DFT results

At the r²SCAN+rVV10, at 300 K with vibrations level, Cs2ZnPdF6 [Fm-3m] shows a vibrationally corrected r²SCAN volume at 300 K of 15.88 Å^3/atom.